[DFT (r2SCAN)] Co solute atom at the [1-10]-axis Σ3 symmetric tilt CSL boundary on the (111) plane of bcc W, substituting on the most compressed W site, one solute atom per 0.70 nm² (remark: this method missed its lab check): segregation energy from a substitutional site in bulk W (negative if bound) = -1.36 eV